Calculated properties

[hybrid DFT (HSE06)] Al4CaO8Sr (space group Pm): Hill-averaged shear modulus GH = 91.90 GPa, E_Hill = 231.7 GPa, maximum zone-centre vibrational frequency of the computational cell = 727.5 cm^-1, energy of mixing ΔE_mix (reference states: CaAl2O4 and SrAl2O4, both in space group P21/m) = 7.670 meV atom⁻¹, ν (Hill average) = 0.261, isotropic aggregate VP = 8.394 km s⁻¹
[MACE-MPA-0 (machine-learned potential)] MnNi7 (space group Fm-3m): Hill-averaged shear modulus GH = 95.82 GPa, E_Hill = 247.6 GPa, C11 = 280.3 GPa, C12 = 157.0 GPa, C44 = 128.8 GPa, ν (Hill average) = 0.292
[PET-OMAD-S (machine-learned potential)] S3SeTe2Zn6 (space group P3m1): Hill-averaged shear modulus GH = 27.45 GPa, E_Hill = 71.72 GPa, C11 = 98.84 GPa, C12 = 46.21 GPa, C13 = 36.76 GPa, C33 = 118.2 GPa
[MACE-MPA-0 (machine-learned potential)] AgCuGeTe4Zn (space group I-4): Hill-averaged shear modulus GH = 13.51 GPa, E_Hill = 36.46 GPa, C11 = 50.56 GPa, C12 = 34.77 GPa, C13 = 35.03 GPa, C33 = 53.49 GPa
[DFT (PBEsol)] In2Ga3As4P (space group Cm): Hill-averaged shear modulus GH = 36.43 GPa, E_Hill = 92.12 GPa, maximum zone-centre vibrational frequency of the computational cell = 342.7 cm^-1, energy of mixing ΔE_mix (reference states: Ga5As4P and In5As4P, both in space group Imm2) = 15.81 meV atom⁻¹, ν (Hill average) = 0.264, calculated Vickers hardness (empirical relation) = 5.501 GPa
[PET-OMat-S (machine-learned potential)] AgAl3Ti2 (space group P3m1): Hill-averaged shear modulus GH = 32.00 GPa, E_Hill = 86.00 GPa, C11 = 132.7 GPa, C12 = 77.87 GPa, C13 = 51.07 GPa, C33 = 205.0 GPa
[PET-MAD-S 1.6 (machine-learned potential)] GaIO6Ra (space group P312): Hill-averaged shear modulus GH = 45.64 GPa, E_Hill = 117.3 GPa, C11 = 189.2 GPa, C12 = 84.93 GPa, C13 = 51.69 GPa, C33 = 108.4 GPa
[DFT (PBEsol)] AsCd2CsKP (space group C2/m): Hill-averaged shear modulus GH = 18.96 GPa, E_Hill = 46.95 GPa, maximum zone-centre vibrational frequency of the computational cell = 285.2 cm^-1, energy of mixing ΔE_mix (reference states: CsKCd2P2 and CsKCd2As2, both in space group P-3m1) = 1.484 meV atom⁻¹, ν (Hill average) = 0.238, isotropic aggregate VP = 3.474 km s⁻¹
[PET-OMAD-S (machine-learned potential)] InLaLi4 (space group Cmmm): Hill-averaged shear modulus GH = 8.57 GPa, E_Hill = 23.02 GPa, ν (Hill average) = 0.343, isotropic aggregate VP = 3.191 km s⁻¹, shear sound speed (polycrystalline) = 1.561 km s⁻¹, Debye temperature from elastic constants = 185.9 K
[DFT (PBEsol)] InN4Sc2Y (space group R3m): Hill-averaged shear modulus GH = 117.8 GPa, E_Hill = 293.2 GPa, C11 = 371.3 GPa, C12 = 110.6 GPa, C13 = 98.30 GPa
[PET-MAD-S 1.6 (machine-learned potential)] Mo3N5W2 (space group P-6m2): Hill-averaged shear modulus GH = 109.1 GPa, E_Hill = 291.6 GPa, C11 = 468.5 GPa, C12 = 188.3 GPa, C13 = 201.7 GPa, C33 = 567.2 GPa
[MACE-MPA-0 (machine-learned potential)] Al4AsP3 (space group R-3m): Hill-averaged shear modulus GH = 45.84 GPa, E_Hill = 118.3 GPa, C11 = 154.7 GPa, C12 = 64.08 GPa, C13 = 65.86 GPa, C33 = 145.2 GPa
[rev-vdW-DF2] GaHSSi2 (space group P3m1): Hill-averaged shear modulus GH = 22.79 GPa, E_Hill = 55.10 GPa, C11 = 121.1 GPa, C12 = 30.50 GPa, C13 = 11.25 GPa
[PET-OMAD-S+D3(BJ) (machine-learned potential)] NSYZn (space group R-3m): Hill-averaged shear modulus GH = 22.20 GPa, E_Hill = 59.07 GPa, C11 = 127.4 GPa, C12 = 51.70 GPa, C13 = 25.42 GPa, C33 = 82.98 GPa
[DFT (PBEsol)] Sr2Cu2SSeF2 (space group P4mm): Hill-averaged shear modulus GH = 34.98 GPa, E_Hill = 90.20 GPa, C11 = 139.1 GPa, C12 = 32.79 GPa, C13 = 51.88 GPa
[PET-MAD-S 1.6 (machine-learned potential)] ZrTaAlC (space group P63mc): Hill-averaged shear modulus GH = 103.9 GPa, E_Hill = 248.2 GPa, C11 = 261.1 GPa, C12 = 52.47 GPa, C13 = 89.65 GPa, C33 = 232.3 GPa
[PET-OMAD-S (machine-learned potential)] Mg4S3Te (space group R3m): Hill-averaged shear modulus GH = 15.56 GPa, E_Hill = 42.06 GPa, C11 = 72.34 GPa, C12 = 37.48 GPa, C13 = 31.16 GPa, C33 = 80.98 GPa
[r²SCAN+D3(BJ)] CdCl6Ta2 (space group C2/m): Hill-averaged shear modulus GH = 11.58 GPa, E_Hill = 30.03 GPa, ν (Hill average) = 0.296
[SevenNet-0 (machine-learned potential)] Cr4V3W5 (space group Imm2): Hill-averaged shear modulus GH = 42.24 GPa, E_Hill = 120.9 GPa, maximum zone-centre vibrational frequency of the computational cell = 235.7 cm^-1, energy of mixing ΔE_mix (reference states: VW3 and VCr3, both in space group Fm-3m) = -56.16 meV atom⁻¹, ν (Hill average) = 0.431, isotropic aggregate VP = 5.242 km s⁻¹
[PET-MAD-S 1.6 (machine-learned potential)] RaP2O6 (space group P-31m): Hill-averaged shear modulus GH = 67.21 GPa, E_Hill = 171.9 GPa, C11 = 305.5 GPa, C12 = 93.85 GPa, C13 = 56.63 GPa, C33 = 185.8 GPa
[PET-OMAD-S (machine-learned potential)] BiCsK2 (space group Fm-3m): Hill-averaged shear modulus GH = 7.81 GPa, E_Hill = 19.24 GPa, C11 = 18.81 GPa, C12 = 8.56 GPa, C44 = 10.36 GPa, ν (Hill average) = 0.232
[PET-OMat-S+D3(BJ) (machine-learned potential)] AsBaCs (space group P4/nmm): Hill-averaged shear modulus GH = 6.28 GPa, E_Hill = 16.77 GPa, C11 = 24.73 GPa, C12 = 18.23 GPa, C13 = 8.79 GPa, C33 = 31.17 GPa
[PET-OMat-S (machine-learned potential)] NbPt (space group P4/mmm): Hill-averaged shear modulus GH = 114.8 GPa, E_Hill = 293.8 GPa, C11 = 445.2 GPa, C12 = 70.97 GPa, C13 = 142.3 GPa, C33 = 404.9 GPa
[PET-MAD-S 1.6 (machine-learned potential)] F6GeInNa (space group P312): Hill-averaged shear modulus GH = 6.47 GPa, E_Hill = 17.92 GPa, C11 = 41.34 GPa, C12 = 29.77 GPa, C13 = 18.17 GPa, C33 = 29.73 GPa
[PET-OMAD-S (machine-learned potential)] PtCuAl2 (space group Fm-3m): Hill-averaged shear modulus GH = 24.63 GPa, E_Hill = 70.12 GPa, C11 = 152.9 GPa, C12 = 152.1 GPa, C44 = 80.21 GPa, ν (Hill average) = 0.423
[MACE-MPA-0 (machine-learned potential)] Zr6InGa2N3 (space group C2/m): Hill-averaged shear modulus GH = 58.32 GPa, E_Hill = 151.0 GPa, ν (Hill average) = 0.295, isotropic aggregate VP = 5.358 km s⁻¹, shear sound speed (polycrystalline) = 2.890 km s⁻¹, Debye temperature from elastic constants = 375.6 K
[vdW-DF2] BaO6SiTe (space group P-6c2): Hill-averaged shear modulus GH = 47.59 GPa, E_Hill = 122.9 GPa, C11 = 212.8 GPa, C12 = 95.31 GPa, C13 = 45.70 GPa
[SevenNet-l3i5 (machine-learned potential)] LaMg2Zn2 (space group I4/mmm): Hill-averaged shear modulus GH = 14.40 GPa, E_Hill = 39.18 GPa, C11 = 55.43 GPa, C12 = 39.82 GPa, C13 = 41.60 GPa, C33 = 66.42 GPa
[EAM (force field)] WAg2Cu (space group P4/mmm): Hill-averaged shear modulus GH = 38.61 GPa, E_Hill = 106.5 GPa, C11 = 241.3 GPa, C12 = 83.10 GPa, C13 = 120.6 GPa, C33 = 188.4 GPa
[DFT (PBEsol)] FeGeRuTi (space group F-43m): Hill-averaged shear modulus GH = 120.2 GPa, E_Hill = 309.1 GPa, C11 = 407.3 GPa, C12 = 156.9 GPa, C44 = 117.0 GPa, ν (Hill average) = 0.286
[PET-MAD-S 1.6 (machine-learned potential)] AlInLi2Se4 (space group I-42m): Hill-averaged shear modulus GH = 17.87 GPa, E_Hill = 46.32 GPa, C11 = 57.58 GPa, C12 = 38.06 GPa, C13 = 27.43 GPa, C33 = 45.95 GPa
[optB88-vdW] Ba2ZrTiN4 (space group I-4): Hill-averaged shear modulus GH = 28.00 GPa, E_Hill = 76.08 GPa, C11 = 183.5 GPa, C12 = 62.80 GPa, C13 = 73.26 GPa